First-principles data

| crystal | symmetry | system | functional | E_form [eV] |
|---|---|---|---|---|
| Nb2Ta2HfC5 | C2/m, no. 12 | neutral Hf on the Ta site, 30-site supercell, all Δμ = 0 relative to the elemental phases | DFT-PBEsol | -0.7 |